{"compound": "amorphous oxide with a metal composition of In:Ga:Zn = 1:2:1", "system": "Ga atom (with a share of the trapped electrons; neighbours O at 1.86, 1.98 and 1.99 Å; nearest metal Zn at 2.36 Å; 3.17 Å from the defect) at interstitial H (charge -1; as a hydroxyl; nearest metals Zn at 2.2 Å, Ga at 2.2 Å, In at 2.7 Å, Zn at 2.8 Å and Ga at 3.1 Å)", "method": "LAK ΔSCF on r2SCAN geometries", "remark": "not checked against measurements; a learned potential made the glass; metals trap two of the electrons, and in HSE06 such forms are almost never as stable as charge +1; without the cell's charged background, about 0.2 eV higher per unit of positive charge", "EB(Ga 2p) − ⟨EB(Ga 2p, defect-free film)⟩ [eV]": -0.66}
{"compound": "amorphous oxide with a metal composition of In:Ga:Zn = 3:2:1", "system": "Ga atom (neighbours O at 1.82, 1.83 and 1.88 Å; H at 1.67 Å; nearest metal Ga at 2.78 Å; 1.67 Å from the defect) at an O vacancy holding one H (charge -1; as H on metal; the missing O was bonded to 2 In and 2 Ga; nearest metals Ga at 1.7 Å, Ga at 1.9 Å, In at 2.9 Å, In at 3.4 Å and In at 3.4 Å)", "method": "HSE06 ΔSCF on r2SCAN geometries", "remark": "not checked against measurements; a learned potential made the glass; it may ionize in a larger cell; metals trap two of the electrons, and in HSE06 such forms are almost never as stable as charge +1; includes a lasting rearrangement of the glass; without the cell's charged background, about 0.2 eV higher per unit of positive charge", "EB(Ga 2p) − ⟨EB(Ga 2p, defect-free film)⟩ [eV]": 0.64}